Computed values

| compound | symmetry | case | method | remark | result |
|---|---|---|---|---|---|
| ScCu2Zn | Fm-3m | keeping the ScAu2Zn lattice | PBEsol | - | near-Fermi-level density of states (DOS, window half-width ≈ 0.2 eV) 0.697 states/eV per atom; Fermi-surface average of v_F 4.725 10⁵ m/s; direction-averaged Drude plasma frequency 5.303 eV; direction-averaged ρλ 9.595 10⁻¹⁶ Ω m² |
| niobium(II) oxide (NbO) | Pm-3m | uniaxial strain ∥ [111]: -0.5% | LAK | - | near-Fermi-level density of states (DOS, window half-width ≈ 0.2 eV) 0.331 states/eV per atom; energy relative to the unstrained structure 0.354 meV per atom; uniaxial stress (tension positive) -1.474 GPa |
| NbNi2 | P6/mmm | - | PBEsol | - | near-Fermi-level density of states (DOS, window half-width ≈ 0.2 eV) 1.415 states/eV per atom; Fermi-surface average of v_F 3.090 10⁵ m/s; Hill-averaged shear modulus G_H 45.67 GPa; VRH Young's modulus 128.1 GPa; elastic constant C11 318.2 GPa; elastic constant C12 224.9 GPa |
| YNiAl | P-62m | - | OFR2 | - | near-Fermi-level density of states (DOS, window half-width ≈ 0.2 eV) 0.790 states/eV per atom |
| Ni5SiAs | P4/mmm | +1% [001] uniaxial strain, lateral dimensions fixed | r2SCAN | - | near-Fermi-level density of states (DOS, window half-width ≈ 0.2 eV) 0.545 states/eV per atom; energy relative to the unstrained structure 0.861 meV per atom; uniaxial stress (tension positive) 2.375 GPa |
| WPt2 | Immm | +3% biaxial strain in the (001) plane | HSE06 | - | near-Fermi-level density of states (DOS, window half-width ≈ 0.2 eV) 0.427 states/eV per atom; Fermi-surface average of v_F 6.933 10⁵ m/s; energy relative to the unstrained structure 50.52 meV per atom; average in-plane stress (σ_xx + σ_yy)/2 (tensile > 0) 17.03 GPa |
| antiperovskite La3InO | Pm-3m | - | PBEsol | - | near-Fermi-level density of states (DOS, window half-width ≈ 0.2 eV) 0.620 states/eV per atom |
| Mo2ReSSe5 | Cm | - | HISS+SOC | - | near-Fermi-level density of states (DOS, window half-width ≈ 0.2 eV) 0.405 states/eV per atom |
| Zn4GaSi | Pmmm | - | r2SCAN+SOC | - | near-Fermi-level density of states (DOS, window half-width ≈ 0.2 eV) 0.295 states/eV per atom |
| Nb5Ni | Cmmm | under 15 GPa | r2SCAN+rVV10 | - | near-Fermi-level density of states (DOS, window half-width ≈ 0.2 eV) 0.864 states/eV per atom |
| NiIr7 | Fm-3m | - | PBEsol+SOC | - | near-Fermi-level density of states (DOS, window half-width ≈ 0.2 eV) 1.152 states/eV per atom; maximum local spin moment 0.758 μB; highest atom-resolved orbital moment m_L in absolute value 0.023 μB |
| Cu2Ga2Sn | P-3m1 | - | LDA | - | near-Fermi-level density of states (DOS, window half-width ≈ 0.2 eV) 0.335 states/eV per atom |
| Mg3Ti3In2 | Amm2 | - | r2SCAN | - | near-Fermi-level density of states (DOS, window half-width ≈ 0.2 eV) 0.681 states/eV per atom |
| Ta2Ru | I4/mcm | - | HSE06 | - | near-Fermi-level density of states (DOS, window half-width ≈ 0.2 eV) 0.668 states/eV per atom |
| ZrCu3S4 | P-43m | keeping the TiCu3S4 lattice | LDA | doubtful: the average over energy may be far from the value at the Fermi level itself, and can even change the other way | near-Fermi-level density of states (DOS, window half-width ≈ 0.2 eV) 0.813 states/eV per atom |
| Cu3AgIn | Cm | under 20 GPa | r2SCAN+D3(BJ)-ATM | - | near-Fermi-level density of states (DOS, window half-width ≈ 0.2 eV) 0.255 states/eV per atom |